{"formula": "BMo₃ (021)", "sg": "Cmcm", "xc": "the study of adsorption in HSE06 (starting from r2SCAN's structures)", "HSE06-calculated hydrogen adsorption energy ΔE_H [eV]": -1.237}